DFT results

Task: estimate the PBE result for CSiO4 in F-43m (remark: doubtful).
Answer: harmonic mean of the directional hole effective masses 1.454 m₀